Pb2HfSnO6 [Pmm2] / MS2 / calculated band gap: 2.80 eV
ZnAgLaAs2 [P3m1], +5.4% [1-100]/[0001] shear strain / HSE06@PBE / calculated band gap: 0.70 eV
Al2YInN4 [Pmm2] / LDA / calculated band gap: 0.46 eV
ordered GaSe0.5S0.5 [P6_3mc], under uniaxial strain of +2% in the [1-100] direction, other dimensions fixed / HSE06@PBE / calculated band gap: 1.77 eV